[PBEsol] AuScO2 (10-10) surface (P63/mmc), d_slab = 13.9 Å: E_vac − E_CBM = 3.3 eV
[r²SCAN+rVV10] CdHg3Zn4Se8 (R3m): theoretical band gap = 0.3 eV
[LDA] InTe (P63/mmc), sheet, 3 layers: ionisation energy = 4.8 eV
[RPBE+D3] KInTe2 (101) surface (I4/mcm), d_slab = 11.4 Å: E_vac − E_CBM = 3.4 eV
[PBEsol] B2 AlCo (Pm-3m): intraband plasma frequency ωp (isotropic average) = 4.002 eV, ⟨ρλ⟩ (orientational average) = 17.20 10⁻¹⁶ Ω m²
[PBE] B20 manganese monosilicide (001) surface (P213), d_slab = 9.0 Å: γ_surf = 2.1 J/m^2
[r²SCAN] SnGeSiN4 (Pm), neutral N monovacancy (site 3 of 8), 28-site supercell, all Δμ = 0 relative to the elemental phases (remark: doubtful: it includes the strain energy of another functional's geometry): formation energy E_f = 5.3 eV
[PET-OMAD-S (machine-learned potential)] ordered IrAl0.75Ga0.25 (Im-3m): V/N = 13 Å3/atom